DFT results

Q: What does r²SCAN+rVV10 give for the band of the bend of OH bonded to Si (mixed with the Si-O stretch of OH bonded to Si; the lower in wavenumber of 2 such; 2 modes per cell) at the reacting site after the step O-H* + SiMe3Cl → O-SiMe3* + HCl on amorphous SiO2 with 4.1 OH/nm² (1.5 nm² surface cell) (remark: such values missed their lab check in r2SCAN+rVV10; one small patch, and a learned potential made the glass; the product may have lower forms)?
A: The minimum harmonic wavenumber among the band's modes is 894 cm-1, the ν̃_harm of the band's highest-wavenumber component is 925 cm-1, the harmonic vibrational wavenumber for light polarised along the surface normal is 895 cm-1 and the harmonic vibrational frequency (E ∥ surface) is 916 cm-1.

Q: What does r²SCAN+rVV10 give for the band of the C-C stretch of CH3 bonded to C (the 2nd highest in wavenumber of 3 such; 2 modes per cell) at the reacting site after the step Cu(acac)2 → Cu(acac)* + acac* on clean (0001) surface of ruthenium (1.0 nm² surface cell) (remark: such values missed their lab check in r2SCAN+rVV10; the product may have lower forms)?
A: The minimum harmonic wavenumber among the band's modes is 891 cm-1 and the ν̃_harm of the band's highest-wavenumber component is 911 cm-1.